Simulation summary

GGA-PBEsol gives ReC2 (P6_3/mmc, no. 194) a mean atomic volume of 9 Å^3/atom.